r2SCAN+rVV10 predicts that the band of the C-C stretch of CH bonded to two C and Hf (the higher in wavenumber of 2 such; 2 modes per cell) at the reacting site after the step O-Hf(C5H5)(NMe2)2* → O-HfH(C5H5)(NMe2)* + MeN=CH2 (earlier: HfCp(NMe2)3 binds at O-H and loses NMe2 as HNMe2) on (101) surface of α-cristobalite SiO₂ with 4.9 Q³ silanols/nm² (computational cell 1.6 nm² in area) (remark: such values missed their lab check in r2SCAN+rVV10; the product may have lower forms) has an ω_harm (lowest mode of the band) of 1388 1/cm and an upper end of the band's harmonic frequency range of 1395 1/cm.
r2SCAN+rVV10 gives the band of the rock of CH3 bonded to N (mixed with the rock of CH3 bonded to C; the lower in wavenumber of 2 such; 5 modes per cell) at the reacting site after the step N-H* + Hf(NEtMe)4 → N-Hf(NEtMe)3* + HNEtMe on β-Si₃N₄(0001) functionalized with NH₂ at 6.0/nm² and NH at 6.0/nm² (computational cell 1.5 nm² in area) (remark: such values missed their lab check in r2SCAN+rVV10; the product may have lower forms) an ω_harm (lowest mode of the band) of 1095 1/cm and an upper end of the band's harmonic frequency range of 1130 1/cm.
r2SCAN+rVV10 gives the band of the Ge-H stretch of GeH bonded to three Ge (3 modes per cell) at the reacting site after the step H2S(g) → SH* + H* (at two bonded surface atoms (bare Ge and bare Ge)) on H-terminated Ge(110) (apart from the reaction site) (computational cell 1.4 nm² in area) (remark: the product may have lower forms) an ω_harm (lowest mode of the band) of 2037 1/cm and an upper end of the band's harmonic frequency range of 2081 1/cm.
r2SCAN+rVV10 gives the band of the bend of OH bonded to two Al (the higher in wavenumber of 2 such; 4 modes per cell) at the reacting site before the step O-H* + Hf(OMe)4 → O-Hf(OMe)3* + MeOH on hydroxylated α-Al2O3(0001), with 15.3 bridging OH per nm² (1.4 nm² cell) (remark: such values missed their lab check in r2SCAN+rVV10) an ω_harm (lowest mode of the band) of 888 1/cm, an upper end of the band's harmonic frequency range of 967 1/cm, a harmonic IR band position for out-of-plane polarization of 936 1/cm and a harmonic wavenumber for an electric field parallel to the surface of 941 1/cm.
r2SCAN+rVV10 predicts that the band of the Si-H stretch of SiH bonded to three Si (2 modes per cell) at the reacting site after the step SbH3(g) → SbH2* + H* (at two bonded surface atoms (bare Si and bare Si)) on H-terminated Si(110) (apart from the reaction site) (computational cell 1.3 nm² in area) (remark: the product may have lower forms) has an ω_harm (lowest mode of the band) of 2140 1/cm and an upper end of the band's harmonic frequency range of 2148 1/cm.